Q: What does HSE06 with spin–orbit coupling give for trigonal Sn$_2$Sb$_2$Te$_4$S (P$\bar{3}$m1, No. 164)?
A: The Seebeck coefficient S$_a$ of the undoped material at 300 K is -17 uV/K, the Seebeck coefficient S$_a$ of the undoped material at 600 K is -1 uV/K and the Seebeck coefficient S$_a$ of the undoped material at 900 K is 7 uV/K.

Task: estimate the HSE06 with spin–orbit coupling result for anti-K2NiF4-type Ca$_4$Sb$_2$O.
Answer: Seebeck coefficient S$_a$ of the undoped material at 600 K -375 uV/K and Seebeck coefficient along c at zero doping and T = 600 K 476 uV/K

Task: estimate the r²SCAN with spin–orbit coupling result for monoclinic Bi$_3$AsS$_3$ (P2$_1$/m, No. 11) (remark: The undoped crystal's own electrons and holes change the coefficient by 10 μV/K or more up to 10¹⁹ per cm³ at 300 K, up to 10²⁰ at 600 K and up to 10²⁰ at 900 K, and the second set's often at heavier doping and lower temperature too. Those values hang on the gap, and on giving electrons and holes the same relaxation time. r2SCAN usually makes a gap too narrow. HSE06 gives these bands a gap of 0.05 eV).
Answer: intrinsic thermopower along the most conductive direction at 900 K -10 uV/K and Seebeck coefficient S of the undoped material at 900 K along the axis of second-highest conductivity 31 uV/K

Q: What does HSE06 with spin–orbit coupling give for cubic HfFeIrAl (F$\bar{4}$3m, No. 216)?
A: The intrinsic thermopower at 900 K is 242 uV/K.

Task: estimate the r²SCAN with spin–orbit coupling result for trigonal Bi$_2$Ge$_2$S$_5$ (P$\bar{3}$m1, No. 164) (remark: The undoped crystal's own electrons and holes change the coefficient by 10 μV/K or more up to 10¹⁹ per cm³ at 600 K and up to 10²⁰ at 900 K, and the second set's often at heavier doping and lower temperature too. Those values hang on the gap, and on giving electrons and holes the same relaxation time. r2SCAN usually makes a gap too narrow. HSE06 gives these bands a gap of 0.62 eV).
Answer: intrinsic thermopower at 300 K 84 uV/K

Task: estimate the HSE06 with spin–orbit coupling result for half-Heusler TiPtSn (F-43m).
Answer: intrinsic thermopower at 600 K 6 uV/K and intrinsic thermopower at 900 K 17 uV/K

Task: estimate the HSE06 with spin–orbit coupling result for orthorhombic perovskite CaZrS$_3$.
Answer: intrinsic thermopower at 900 K -224 uV/K

Task: estimate the r²SCAN with spin–orbit coupling result for tsumoite (BiTe) (remark: The undoped crystal's own electrons and holes change the coefficient by 10 μV/K or more up to 10²⁰ per cm³ at 300 K, up to 10²⁰ at 600 K and up to 10²⁰ at 900 K, and the second set's often at heavier doping and lower temperature too. Those values, of which some even have their sign reversed, hang on the overlap, and on giving electrons and holes the same relaxation time. r2SCAN can close a real gap. HSE06 gives these bands no gap).
Answer: intrinsic thermopower at 300 K 55 uV/K, intrinsic thermopower at 600 K 6 uV/K and intrinsic thermopower at 900 K -40 uV/K